Calculated properties

Si2Te3 in Cm, temperature: 300; r2SCAN+rVV10; lattice thermal conductivity in its best direction at 300 K by the Boltzmann equation in r2SCAN: 0.90 W/(m K); mean lattice thermal conductivity with one isotope of each element at 300 K by the Boltzmann equation in r2SCAN: 0.68 W/(m K); share of the heat-carrying phonons' scattering that is by four-phonon collisions at 300 K by the Boltzmann equation in r2SCAN: 28.0 %; free path beyond which half of the heat is carried at 300 K by the Boltzmann equation in r2SCAN: 10.0 nm; lattice thermal conductivity along a at 300 K by the Boltzmann equation in r2SCAN: 0.90 W/(m K); lattice thermal conductivity along b at 300 K by the Boltzmann equation in r2SCAN: 0.80 W/(m K)
ordered Na2SnSbI0.5Br0.5 in R3m, temperature: 300; r2SCAN+rVV10; lattice thermal conductivity in its best direction at 300 K by the Boltzmann equation in r2SCAN: 1.18 W/(m K); mean lattice thermal conductivity with one isotope of each element at 300 K by the Boltzmann equation in r2SCAN: 0.99 W/(m K); share of the heat-carrying phonons' scattering that is by four-phonon collisions at 300 K by the Boltzmann equation in r2SCAN: 19.0 %; free path beyond which half of the heat is carried at 300 K by the Boltzmann equation in r2SCAN: 10.1 nm; lattice thermal conductivity along a at 300 K by the Boltzmann equation in r2SCAN: 1.18 W/(m K); lattice thermal conductivity along b at 300 K by the Boltzmann equation in r2SCAN: 1.18 W/(m K)
α-NiS, temperature: 300; r²SCAN (remark: without scattering by spins); lattice thermal conductivity in its best direction at 300 K by the Boltzmann equation in r2SCAN: 6.15 W/(m K); mean lattice thermal conductivity with one isotope of each element at 300 K by the Boltzmann equation in r2SCAN: 6.23 W/(m K); lattice thermal conductivity along a at 300 K by the Boltzmann equation in r2SCAN: 6.15 W/(m K); lattice thermal conductivity along b at 300 K by the Boltzmann equation in r2SCAN: 6.15 W/(m K); lattice thermal conductivity along c at 300 K by the Boltzmann equation in r2SCAN: 6.06 W/(m K)
CaPt3O6 in C2/m; r²SCAN; lattice thermal conductivity in its best direction at 300 K by the Boltzmann equation in r2SCAN: 27.61 W/(m K); ratio of the lattice thermal conductivity to the linear expansion at 300 K in r2SCAN: 2.94 MW/m
K3Bi2V3O12 in C2/c, temperature: 300; r²SCAN; lattice thermal conductivity in its best direction at 300 K by the Boltzmann equation in r2SCAN: 1.26 W/(m K); mean lattice thermal conductivity with one isotope of each element at 300 K by the Boltzmann equation in r2SCAN: 1.01 W/(m K); share of the heat-carrying phonons' scattering that is by four-phonon collisions at 300 K by the Boltzmann equation in r2SCAN: 19.5 %; free path beyond which half of the heat is carried at 300 K by the Boltzmann equation in r2SCAN: 6.6 nm; lattice thermal conductivity along a at 300 K by the Boltzmann equation in r2SCAN: 0.92 W/(m K); lattice thermal conductivity along b at 300 K by the Boltzmann equation in r2SCAN: 0.85 W/(m K)
PbTaO3F in P21/c, temperature: 300; r²SCAN; lattice thermal conductivity in its best direction at 300 K by the Boltzmann equation in r2SCAN: 0.94 W/(m K); mean lattice thermal conductivity with one isotope of each element at 300 K by the Boltzmann equation in r2SCAN: 0.87 W/(m K); share of the heat-carrying phonons' scattering that is by four-phonon collisions at 300 K by the Boltzmann equation in r2SCAN: 16.0 %; free path beyond which half of the heat is carried at 300 K by the Boltzmann equation in r2SCAN: 5.7 nm; lattice thermal conductivity along a at 300 K by the Boltzmann equation in r2SCAN: 0.80 W/(m K); lattice thermal conductivity along b at 300 K by the Boltzmann equation in r2SCAN: 0.89 W/(m K)
Al4Si3O12 in Pmma; r²SCAN; lattice thermal conductivity in its best direction at 300 K by the Boltzmann equation in r2SCAN: 30.20 W/(m K)
ordered PbSe0.5S0.5 in R-3m, temperature: 300; r2SCAN+rVV10; lattice thermal conductivity in its best direction at 300 K by the Boltzmann equation in r2SCAN: 1.41 W/(m K); mean lattice thermal conductivity with one isotope of each element at 300 K by the Boltzmann equation in r2SCAN: 1.37 W/(m K); share of the heat-carrying phonons' scattering that is by four-phonon collisions at 300 K by the Boltzmann equation in r2SCAN: 19.3 %; free path beyond which half of the heat is carried at 300 K by the Boltzmann equation in r2SCAN: 3.6 nm; lattice thermal conductivity along a at 300 K by the Boltzmann equation in r2SCAN: 1.34 W/(m K); lattice thermal conductivity along b at 300 K by the Boltzmann equation in r2SCAN: 1.34 W/(m K)
BeGa2GeN4 in I-42m, temperature: 300; r²SCAN; lattice thermal conductivity in its best direction at 300 K by the Boltzmann equation in r2SCAN: 84.35 W/(m K); mean lattice thermal conductivity with one isotope of each element at 300 K by the Boltzmann equation in r2SCAN: 89.50 W/(m K); share of the heat-carrying phonons' scattering that is by four-phonon collisions at 300 K by the Boltzmann equation in r2SCAN: 2.2 %; free path beyond which half of the heat is carried at 300 K by the Boltzmann equation in r2SCAN: 206.7 nm; lattice thermal conductivity along a at 300 K by the Boltzmann equation in r2SCAN: 74.12 W/(m K); lattice thermal conductivity along b at 300 K by the Boltzmann equation in r2SCAN: 74.12 W/(m K)
dolomite CaMg(CO3)2; r²SCAN; lattice thermal conductivity in its best direction at 300 K by the Boltzmann equation in r2SCAN: 7.64 W/(m K)
ordered W0.25Mo0.75Se2 in P-6m2; r2SCAN+rVV10; lattice thermal conductivity in its best direction at 300 K by the Boltzmann equation in r2SCAN: 49.96 W/(m K)
Al4B6O15 in R3, temperature: 300; r²SCAN; lattice thermal conductivity in its best direction at 300 K by the Boltzmann equation in r2SCAN: 22.58 W/(m K); mean lattice thermal conductivity with one isotope of each element at 300 K by the Boltzmann equation in r2SCAN: 14.70 W/(m K); share of the heat-carrying phonons' scattering that is by four-phonon collisions at 300 K by the Boltzmann equation in r2SCAN: 6.3 %; free path beyond which half of the heat is carried at 300 K by the Boltzmann equation in r2SCAN: 90.4 nm; lattice thermal conductivity along a at 300 K by the Boltzmann equation in r2SCAN: 10.67 W/(m K); lattice thermal conductivity along b at 300 K by the Boltzmann equation in r2SCAN: 10.67 W/(m K)